r2SCAN predicts that a (011)-oriented surface of CuMn(PO4)2 [#11] (outermost layer O, subsurface Cu and O) has an out-of-plane displacement of outer oxygen atoms (positive away from the slab centre) of -0.72 angstrom.
r2SCAN gives a (100)-oriented surface of V4SiSb2 [#140] (outermost layer V, subsurface Sb) an out-of-plane displacement of outer vanadium atoms (positive away from the slab centre) of -0.15 angstrom.
r2SCAN+rVV10 predicts that a (100)-oriented surface of MgHg2Cd2Se5 [#119] (outermost layer MgHg2Cd2Se5, subsurface MgHg2Cd2Se5) has an out-of-plane displacement of outer magnesium atoms (positive away from the slab centre) of -0.46 angstrom, an out-of-plane displacement of outer mercury atoms (positive away from the slab centre) of -0.57 angstrom and an out-of-plane displacement of outer cadmium atoms (positive away from the slab centre) of -0.55 angstrom.
r2SCAN gives the (001) surface of CeIr2Si2 [I4/mmm] (ending in half a plane of Ce over Si) an out-of-plane displacement of outer cerium atoms (positive away from the slab centre) of -0.25 angstrom.
r2SCAN+rVV10 gives a (100)-oriented surface of CsPO2S [#2] (outermost layer O, subsurface CsS) an out-of-plane displacement of outer oxygen atoms (positive away from the slab centre) of -0.05 angstrom.
r2SCAN predicts that a (010)-oriented surface of alpha-PbO2 (outermost layer 2 O, subsurface Pb) has an out-of-plane displacement of outer oxygen atoms (positive away from the slab centre) of 0.03 angstrom.
r2SCAN gives a (110)-oriented surface of La2NiRh2 [#64] (outermost layer half a layer of Ni, subsurface LaRh) an out-of-plane displacement of outer nickel atoms (positive away from the slab centre) of -0.61 angstrom.
r2SCAN gives the (10-10) surface of LaZnGa [P63/mmc] (ending in half a plane of La over ZnGa) an out-of-plane displacement of outer lanthanum atoms (positive away from the slab centre) of -0.04 angstrom.
r2SCAN predicts that a (001)-oriented surface of Y2Mo2C3 [#12] (outermost layer Mo, subsurface C) has an out-of-plane displacement of outer molybdenum atoms (positive away from the slab centre) of -0.16 angstrom.
r2SCAN predicts that the (01-18) surface of Ti4C3N [R-3m] (ending in Ti4C3N over Ti4C3N) has an out-of-plane displacement of outer carbon atoms (positive away from the slab centre) of 0.03 angstrom and an out-of-plane displacement of outer nitrogen atoms (positive away from the slab centre) of -0.05 angstrom.
r2SCAN predicts that a (101)-oriented surface of zircon-type TmPO4 (outermost layer Tm, subsurface 2 O) has an out-of-plane displacement of outer thulium atoms (positive away from the slab centre) of -0.30 angstrom.
r2SCAN+U+rVV10 gives a (001)-oriented surface of CoSb2S2O4F12 [#2] (outermost layer F, subsurface F and O) an out-of-plane displacement of outer fluorine atoms (positive away from the slab centre) of 0.02 angstrom.
r2SCAN+U predicts that a (010)-oriented surface of Li2FeBr4 [#65] (outermost layer half a layer of FeBr2, subsurface Br) has an out-of-plane displacement of outer iron atoms (positive away from the slab centre) of -0.22 angstrom and an out-of-plane displacement of outer bromine atoms (positive away from the slab centre) of 0.07 angstrom.
r2SCAN gives a (001)-oriented surface of tetragonal NbRu (outermost layer half a layer of Ru, subsurface Nb) an out-of-plane displacement of outer ruthenium atoms (positive away from the slab centre) of -0.30 angstrom.
r2SCAN+rVV10 predicts that a (0001)-oriented surface of La3HfBi5 [#193] (outermost layer half a layer of HfBi2, subsurface La3Bi3) has an out-of-plane displacement of outer hafnium atoms (positive away from the slab centre) of -0.40 angstrom and an out-of-plane displacement of outer bismuth atoms (positive away from the slab centre) of -0.17 angstrom.
r2SCAN+rVV10 predicts that the (100) surface of KAlTe2 [I4/mcm] (ending in Te over KAl) has an out-of-plane displacement of outer tellurium atoms (positive away from the slab centre) of 0.06 angstrom.
r2SCAN predicts that the (0001) surface of MoNiP8 [P-31c] (ending in half a plane of Ni over P) has an out-of-plane displacement of outer nickel atoms (positive away from the slab centre) of -0.36 angstrom.
r2SCAN predicts that a (110)-oriented surface of Au2ZrAl [#225] (outermost layer Au2ZrAl, subsurface Au2ZrAl) has an out-of-plane displacement of outer gold atoms (positive away from the slab centre) of 0.15 angstrom, an out-of-plane displacement of outer zirconium atoms (positive away from the slab centre) of -0.12 angstrom and an out-of-plane displacement of outer aluminum atoms (positive away from the slab centre) of -0.06 angstrom.
r2SCAN gives a (01-12)-oriented surface of LaRhF6 [#148] (outermost layer F, subsurface 2 F) an out-of-plane displacement of outer fluorine atoms (positive away from the slab centre) of -0.53 angstrom.
r2SCAN predicts that a (20-1)-oriented surface of Ba3V4O13 [#15] (outermost layer O, subsurface O and VO3) has an out-of-plane displacement of outer oxygen atoms (positive away from the slab centre) of 0.23 angstrom.
r2SCAN gives a (001)-oriented surface of Ti6Mo2Zn [#12] (outermost layer half a layer of Zn, subsurface Ti) an out-of-plane displacement of outer zinc atoms (positive away from the slab centre) of -0.11 angstrom.
r2SCAN gives the (101) surface of Ca4(CN2)N2 [Pnma] (ending in Ca over N, N (out of CN), Ca, C (out of CN) and N) an out-of-plane displacement of outer calcium atoms (positive away from the slab centre) of 0.01 angstrom.
r2SCAN+U predicts that a (100)-oriented surface of AgCoPO4 [#2] (outermost layer O, subsurface O and AgP) has an out-of-plane displacement of outer oxygen atoms (positive away from the slab centre) of -0.24 angstrom.
r2SCAN gives a (010)-oriented surface of PrSn2 [#65] (outermost layer Sn, subsurface Pr) an out-of-plane displacement of outer tin atoms (positive away from the slab centre) of -0.55 angstrom.